| formula | case | method | remark | result |
|---|---|---|---|---|
| am-InGaZnO$_4$ | Ga atom (with a share of the trapped electrons; neighbours O at 1.89, 1.90 and 1.95 Å; nearest metal Zn at 2.50 Å; 1.47 Å from the defect) at an O vacancy (charge 0; the missing O was bonded to 1 Ga and 2 Zn; nearest metals Ga at 1.5 Å, Zn at 1.5 Å, Zn at 2.2 Å, Ga at 3.2 Å and Ga at 3.6 Å) | LAK ΔSCF on r2SCAN geometries | not checked against measurements; a learned potential made the glass | Ga 2p core-level binding energy shift relative to the Ga average in the defect-free film -0.59 eV |
| a free-standing (100) film of 8 cation layers cut from tetragonal (P42/nmc) ZrO2 | indexed on a 3.6 × 3.6 × 5.2 Å cell, with 1 × (O replaced by NH) on each face per 37 Å² cell | one-shot HSE06 on r2SCAN+rVV10 orbitals and geometries | not checked against measurements | total energy of the corresponding bulk phase relative to the bulk m-phase (P21/c) 96.6 meV per cation |